Computed values

LAK on r2SCAN geometries predicts that an O atom (bonded to 2 In and 1 Ga; 3.55 Å from the defect) at an O vacancy holding one H (charge +1; as H on metal; the missing O was bonded to 1 In, 1 Ga and 1 Zn; nearest metals Ga at 1.8 Å, Zn at 2.0 Å, In at 2.2 Å, In at 3.3 Å and In at 3.7 Å) in a-InGaZnO (In:Ga:Zn = 10:1:1) (remark: such values missed their lab check; a learned potential made the glass; the structure isn't a minimum in HSE06; the sign means little, as η is near 1) has a C_Q (e²qQ/h) of ¹⁷O of 3.47 MHz.
DFT-r2SCAN gives an O atom (bonded to 2 Ga; 3.31 Å from the defect) at an O vacancy holding one H (charge -1; as H on metal; the missing O was bonded to 3 Ga; nearest metals Ga at 1.4 Å, Ga at 1.7 Å, Ga at 2.1 Å, Ga at 3.1 Å and Ga at 3.5 Å) in am-Ga2O3 (remark: such values missed their lab check; a learned potential made the glass; metals trap two of the electrons) a C_Q (e²qQ/h) of ¹⁷O of -4.79 MHz and a quadrupolar asymmetry parameter ηQ of 0.84.
LAK on r2SCAN geometries gives an O atom (bonded to 1 In, 1 Ga and 1 Zn; 2.70 Å from the defect) at an O vacancy holding one H (charge +1; as H on metal; the missing O was bonded to 4 Zn; nearest metals Zn at 1.9 Å, Zn at 1.9 Å, Zn at 1.9 Å, Zn at 2.2 Å and Ga at 3.4 Å) in amorphous In-Ga-Zn oxide (In:Ga:Zn = 5:1:6) (remark: such values missed their lab check; a learned potential made the glass) a C_Q (e²qQ/h) of ¹⁷O of 3.78 MHz.
DFT-r2SCAN predicts that an O atom (bonded to 1 In and 2 Ga; to 1 In, 1 Ga and 1 Zn without the defect; 2.62 Å from the defect) at interstitial H (charge -1; as H on metal; nearest metals Zn at 1.6 Å, Ga at 1.7 Å, Ga at 3.2 Å, Ga at 3.5 Å and Zn at 3.6 Å) in a-InGaZnO (In:Ga:Zn = 2:3:1) (remark: such values missed their lab check; a learned potential made the glass; usually not the lowest form at this charge) has a C_Q (e²qQ/h) of ¹⁷O of 4.75 MHz and a quadrupolar asymmetry parameter ηQ of 0.47.
LAK on r2SCAN geometries gives an O atom (bonded to 1 In, 1 Ga and 1 Zn at 1.92 to 2.14 Å) in a-InGaZnO (In:Ga:Zn = 2:1:1) (defect-free, melt-quenched sample 8) (remark: such values missed their lab check; a learned potential made the glass) a C_Q (e²qQ/h) of ¹⁷O of 5.21 MHz.
DFT-r2SCAN predicts that an O atom (neighbours Ga at 1.88 Å (which has 5 O), In at 2.11 Å (6 O), In at 2.11 Å (6 O); 3.14 Å from the defect) at interstitial H (charge -1; as H on metal; nearest metals In at 1.8 Å, Ga at 2.5 Å, Ga at 2.8 Å, Ga at 2.9 Å and Ga at 3.0 Å) in amorphous ternary oxide containing indium and gallium in a mole ratio of 2 to 1 (remark: such values missed their lab check; a learned potential made the glass; usually not the lowest form at this charge; includes a lasting rearrangement of the glass) has a C_Q (e²qQ/h) of ¹⁷O of 5.47 MHz and a quadrupolar asymmetry parameter ηQ of 0.19.
r2SCAN with semicore states gives an O atom (bonded to 2 Ga and 1 Zn at 1.85 to 1.97 Å) in amorphous ternary oxide containing gallium and zinc in a mole ratio of 5 to 1 (defect-free, melt-quenched sample 5) (remark: such values missed their lab check; a learned potential made the glass) a C_Q (e²qQ/h) of ¹⁷O of 5.10 MHz.
HSE06 on r2SCAN geometries predicts that an O atom (bonded to 2 In and 2 Zn; 2.52 Å from the defect) at an O vacancy (charge +2; the missing O was bonded to 2 In and 2 Zn; nearest metals In at 2.2 Å, Zn at 2.2 Å, In at 2.3 Å, Zn at 2.8 Å and Zn at 3.4 Å) in amorphous ternary oxide containing indium and zinc in a mole ratio of 1 to 2 (remark: such values missed their lab check; a learned potential made the glass) has a C_Q (e²qQ/h) of ¹⁷O of -2.60 MHz.
LAK on r2SCAN geometries gives an O atom (bonded to 4 In; 3.72 Å from the defect) at interstitial H (charge -1; as H on metal; nearest metals In at 1.8 Å, In at 2.0 Å, Zn at 2.5 Å, Zn at 2.7 Å and In at 2.9 Å) in a-InGaZnO (In:Ga:Zn = 5:1:3) (remark: such values missed their lab check; a learned potential made the glass; usually not the lowest form at this charge) a C_Q (e²qQ/h) of ¹⁷O of -2.49 MHz.
LAK on r2SCAN geometries predicts that an O atom (bonded to 1 Ga and 2 Zn; 2.99 Å from the defect) at an O vacancy (charge 0; the missing O was bonded to 1 Ga and 3 Zn; nearest metals Ga at 1.6 Å, Zn at 1.6 Å, Zn at 2.1 Å, Zn at 2.4 Å and Ga at 3.4 Å) in a-InGaZnO (In:Ga:Zn = 1:3:6) (remark: such values missed their lab check; a learned potential made the glass) has a C_Q (e²qQ/h) of ¹⁷O of 4.54 MHz.
DFT-r2SCAN predicts that an O atom (bonded to 1 In, 1 Ga and 1 Zn; 2.85 Å from the defect) at an O vacancy (charge 0; the missing O was bonded to 1 In, 1 Ga and 2 Zn; nearest metals Ga at 1.5 Å, Zn at 1.7 Å, Zn at 2.1 Å, In at 2.4 Å and Zn at 3.4 Å) in a-InGaZnO (In:Ga:Zn = 4:2:3) (remark: such values missed their lab check; a learned potential made the glass) has a C_Q (e²qQ/h) of ¹⁷O of 5.80 MHz and a quadrupolar asymmetry parameter ηQ of 0.54.
LAK on r2SCAN geometries gives an O atom (bonded to 1 In and 2 Ga; 3.51 Å from the defect) at interstitial H (charge +1; as a hydroxyl; nearest metals Zn at 2.3 Å, In at 2.6 Å, Ga at 2.8 Å, Zn at 2.9 Å and Ga at 2.9 Å) in a-InGaZnO (In:Ga:Zn = 1:3:2) (remark: such values missed their lab check; a learned potential made the glass; includes a lasting rearrangement of the glass) a C_Q (e²qQ/h) of ¹⁷O of 4.58 MHz.
DFT-r2SCAN gives an O atom (bonded to 3 Zn; 2.91 Å from the defect) at an O vacancy with one H 3.7 Å away (charge -1; as H on metal; the missing O was bonded to 4 Zn; the metals nearest to the vacant site are Zn at 1.3 Å, Zn at 1.7 Å, Zn at 1.7 Å, Zn at 2.8 Å and In at 3.3 Å) in amorphous ternary oxide containing indium and zinc in a mole ratio of 1 to 3 (remark: such values missed their lab check; a learned potential made the glass; it may ionize in a larger cell; metals trap two of the electrons, and in HSE06 such forms are almost never as stable as charge +1; includes a lasting rearrangement of the glass) a C_Q (e²qQ/h) of ¹⁷O of -2.75 MHz and a quadrupolar asymmetry parameter ηQ of 0.63.
LAK on r2SCAN geometries gives an O atom (bonded to 3 In at 2.06 to 2.09 Å) in amorphous In2O3 (defect-free, quenched sample 6) (remark: such values missed their lab check; a learned potential made the glass) a C_Q (e²qQ/h) of ¹⁷O of 5.21 MHz.
LAK on r2SCAN geometries gives an O atom (bonded to 3 In and 1 Zn at 1.96 to 2.24 Å) in amorphous In-Ga-Zn oxide (In:Ga:Zn = 1:2:1) (defect-free, quenched sample 5) (remark: such values missed their lab check; a learned potential made the glass) a C_Q (e²qQ/h) of ¹⁷O of -1.88 MHz.
HSE06 on r2SCAN geometries gives an O atom (bonded to 3 In and 1 Zn; 2.92 Å from the defect) at interstitial H (charge -1; as H on metal; nearest metals In at 1.9 Å, In at 2.2 Å, Ga at 2.8 Å, Zn at 2.9 Å and In at 2.9 Å) in a-InGaZnO (In:Ga:Zn = 3:1:1) (remark: such values missed their lab check; a learned potential made the glass; usually not the lowest form at this charge) a C_Q (e²qQ/h) of ¹⁷O of -2.26 MHz.
DFT-r2SCAN predicts that an O atom (bonded to 1 In and 2 Ga; 3.99 Å from the defect) at an O vacancy holding one H (charge -1; as H on metal; the missing O was bonded to 1 In and 3 Zn; nearest metals In at 1.6 Å, Zn at 2.0 Å, Zn at 2.0 Å, Zn at 2.2 Å and Zn at 3.1 Å) in a-InGaZnO (In:Ga:Zn = 2:1:3) (remark: such values missed their lab check; a learned potential made the glass; it may ionize in a larger cell; metals trap two of the electrons, and in HSE06 such forms are almost never as stable as charge +1) has a C_Q (e²qQ/h) of ¹⁷O of 4.81 MHz and a quadrupolar asymmetry parameter ηQ of 0.10.
LAK on r2SCAN geometries gives an O atom (bonded to 2 Ga and 2 Zn; to 1 Ga and 2 Zn without the defect; 2.84 Å from the defect) at an O vacancy holding one H (charge +1; as H on metal; the missing O was bonded to 3 Ga; nearest metals Ga at 1.9 Å, Ga at 2.4 Å, Ga at 2.8 Å, Zn at 2.9 Å and Zn at 3.4 Å) in amorphous ternary oxide containing gallium and zinc in a mole ratio of 1 to 1 (remark: such values missed their lab check; a learned potential made the glass; the sign means little, as η is near 1) a C_Q (e²qQ/h) of ¹⁷O of -1.25 MHz.
HSE06 on r2SCAN geometries predicts that an O atom (bonded to 4 Zn; 3.04 Å from the defect) at an O vacancy (charge +2; the missing O was bonded to 4 Zn; nearest metals Zn at 2.1 Å, Zn at 2.4 Å, Zn at 2.6 Å, Zn at 3.0 Å and Ga at 3.2 Å) in amorphous ternary oxide containing gallium and zinc in a mole ratio of 1 to 5 (remark: such values missed their lab check; a learned potential made the glass; includes a lasting rearrangement of the glass; the sign means little, as η is near 1) has a C_Q (e²qQ/h) of ¹⁷O of -2.89 MHz.
DFT-r2SCAN predicts that an O atom (bonded to 1 Ga and 3 Zn; 2.39 Å from the defect) at an O vacancy holding two H (charge 0; as two H on metals; the missing O was bonded to 2 Ga and 1 Zn; nearest metals Ga at 1.7 Å, Ga at 1.9 Å, Zn at 2.0 Å, Zn at 3.0 Å and Ga at 3.1 Å) in amorphous Ga-Zn oxide (Ga:Zn = 2:1) (remark: such values missed their lab check; a learned potential made the glass) has a C_Q (e²qQ/h) of ¹⁷O of 2.25 MHz and a quadrupolar asymmetry parameter ηQ of 0.61.
DFT-r2SCAN predicts that an O atom (bonded to 1 Ga and 2 Zn; to 1 Ga and 3 Zn without the defect; 3.27 Å from the defect) at interstitial H (charge +1; as a hydroxyl; nearest metals Zn at 2.4 Å, Ga at 2.7 Å, Zn at 2.8 Å, Ga at 2.8 Å and Zn at 2.9 Å) in underdense amorphous InGaZnO4 of density 5.53 g/cm³ (remark: such values missed their lab check; a learned potential made the glass) has a C_Q (e²qQ/h) of ¹⁷O of 3.85 MHz and a quadrupolar asymmetry parameter ηQ of 0.38.
LAK on r2SCAN geometries gives an O atom (bonded to 1 In and 2 Ga at 1.84 to 2.15 Å) in amorphous ternary oxide containing indium and gallium in a mole ratio of 3 to 1 (defect-free, melt-quenched sample 5) (remark: such values missed their lab check; a learned potential made the glass) a C_Q (e²qQ/h) of ¹⁷O of 4.63 MHz.
r2SCAN with semicore states predicts that an O atom (bonded to 1 In and 2 Zn at 1.92 to 2.07 Å) in a-InGaZnO (In:Ga:Zn = 1:1:4) (defect-free, melt-quenched sample 6) (remark: such values missed their lab check; a learned potential made the glass; the sign means little, as η is near 1) has a C_Q (e²qQ/h) of ¹⁷O of -2.82 MHz.
DFT-r2SCAN predicts that an O atom (bonded to 2 In and 1 Zn; 3.48 Å from the defect) at an O vacancy (charge 0; the missing O was bonded to 1 In and 3 Zn; nearest metals In at 1.5 Å, Zn at 1.9 Å, Zn at 2.2 Å, Zn at 2.9 Å and Zn at 3.3 Å) in amorphous ternary oxide containing indium and zinc in a mole ratio of 1 to 1 (remark: such values missed their lab check; a learned potential made the glass) has a C_Q (e²qQ/h) of ¹⁷O of 5.09 MHz and a quadrupolar asymmetry parameter ηQ of 0.30.